Simulation summary

Q: What does HSE06 give for the Cl_O defect (site 3 of 5) in zinc molybdate in No. 12 (1/16 substitution) (remark: doubtful: two programs disagree under PBEsol)?
A: The maximum local spin moment is 0.499 μ_B.

Task: estimate the r2SCAN result for CuAuZr (1 0 0) in No. 107 (8.5-Å-thick slab).
Answer: density of electronic states g(E) within roughly 0.2 eV on either side of the Fermi level 0.628 states/eV per atom

Task: estimate the PBEsol result for ordered Ta₀.₂₅Nb₀.₇₅NiPt in No. 25.
Answer: ρ_calc 14.38 g cm⁻³, nearest-neighbor distance averaged over all atoms 2.639 Å, unit cell dimension a 3.772 Å, b-axis length 8.210 Å, lattice constant c 5.500 Å and average distance from Nb to its 12 nearest neighbors 2.727 Å

Task: estimate the EAM (force field) result for Cu₄Ag₂Ni in No. 107 (remark: doubtful: it relaxed to a cell whose proportions differ from the given one's by over 8%; without LO-TO splitting).
Answer: maximum zone-center phonon frequency (no LO-TO splitting) 248 cm^-1

Task: estimate the HSE06 result for MnCoY₂O₆ (0 1 0) in No. 14 (5.6-Å-thick slab) (remark: doubtful: it includes the strain energy of another functional's geometry).
Answer: surface energy σ 1.32 J m-2

Q: What does r2SCAN give for In₂Pd₄LaMg in No. 166?
A: The unit cell dimension a is 4.551 Å and the lattice constant c is 26.16 Å.

Task: estimate the BLYP result for IrV₂Ti₂ in No. 139.
Answer: calculated Eg 0.00 eV

Task: estimate the PBEsol result for PtWNb₆ (1 0 0) in No. 139 (6.9-Å-thick slab).
Answer: vacuum work function 4.46 eV

Task: estimate the r2SCAN result for Se substituting for Si in Mg2Si in Fm-3m (1 in 16) (remark: doubtful).
Answer: net μ_spin per cell 0.499 μ_B and maximum local spin moment 0.010 μ_B

Q: What does r2SCAN give for Al substituting for Ge (site 2 of 2) in Ge2Sb4S3Te5 in Cm (1 in 6) (remark: doubtful: the moment doesn't fit the electron count, so bands are partly filled on this k-mesh)?
A: The net μ_spin per cell is 0.778 μ_B and the maximum local spin moment is 0.147 μ_B.

Q: What does WC give for Ag₄Au₃Mg₂ in No. 12?
A: The calculated Eg is 0.00 eV.

Task: estimate the PBEsol+DMFT result for MgTa3Fe8 in P3m1.
Answer: largest local d moment surviving at long times in the paramagnet 0.894 μ_B and largest instantaneous d-shell magnetic moment 1.995 μ_B